Q: What does PBEsol give for Ba2CdP2 [Cmc21]?
A: The atomic volume is 29.5 Å3/atom.

Task: estimate the LDA result for IrCo2NiAl4 [R-3m].
Answer: atomic volume 11.7 Å3/atom